VAl3 (I4/mmm), D022 structure, in tension along [110], other stresses relaxed by r2SCAN meta-GGA → length of the most stretched V–Al bond at 0% tensile strain 2.646 Å, length of the most stretched V–Al bond at 1% tensile strain 2.672 Å, length of the most stretched V–Al bond at 2.5% tensile strain 2.712 Å, length of the most stretched V–Al bond at 5% tensile strain 2.778 Å, length of the most stretched V–Al bond at 7.5% tensile strain 2.844 Å, length of the most stretched V–Al bond at 10% tensile strain 2.911 Å